DFT results

- BaSc2Se4O12 [P-1], neutral Se interstitial, 38-atom cell, from the pure elements: r²SCAN+D3(BJ)-ATM (remark: doubtful: it includes the strain energy of another functional's geometry) defect formation energy 2.37 eV
- Fe6BGe2 [P-62m], neutral Fe_Ge, pure-element reservoirs, 27-atom supercell: vdW-DF-cx (remark: doubtful: it includes the strain energy of another functional's geometry) defect formation energy 1.23 eV
- ScPd14Zn [P4/mmm], neutral Pd vacancy (site 5 of 5), 32-atom cell, from the pure elements: PET-OMat-S (machine-learned potential) defect formation energy 1.25 eV
- Al2Ti3Hf2C3 [R-3m], neutral Vac_Al, pure-element reservoirs, 40-atom supercell: vdW-DF2 (remark: doubtful: it includes the strain energy of another functional's geometry) defect formation energy 2.48 eV
- SnV4Ta3 [P4/mmm], neutral vanadium-on-tantalum antisite (site 1 of 3), pure-element reservoirs, 32-atom supercell: HSE (remark: doubtful: it includes the strain energy of another functional's geometry) defect formation energy 0.26 eV
- RuW2Ta2 [I4/mmm], neutral Ru_Ta, pure-element reservoirs, 25-atom supercell: GGA-PBEsol defect formation energy 1.17 eV
- SnGe7Si4 [Pm], neutral Sn_i, pure-element reservoirs, 24-atom supercell: GGA-PBEsol (remark: doubtful: the cell, or its vacuum, may be too small for this result) defect formation energy 2.64 eV
- WV3 [Fm-3m], neutral Va_W, in the tungsten-rich limit, using a cell of 32 atoms: PET-OMat-S (machine-learned potential) defect formation energy 3.10 eV
- magnesium oxide [Ibam], neutral Vac_O (site 1 of 3), in the magnesium-rich limit, using a cell of 48 atoms: r²SCAN defect formation energy 1.11 eV
- In2Li2SiS6 [Cc], neutral Li_Si, pure-element reservoirs, 44-atom supercell: HSE defect formation energy 2.90 eV
- Al8NiY2 [P4/mmm], neutral Al_Y, pure-element reservoirs, 33-atom supercell: HSE (remark: doubtful: it includes the strain energy of another functional's geometry) defect formation energy 2.87 eV
- Cd3Hg3SeTe5 [Pmm2], neutral Se-on-Hg antisite (site 2 of 3), 24-atom cell, from the pure elements: SevenNet-l3i5 (machine-learned potential) defect formation energy 0.97 eV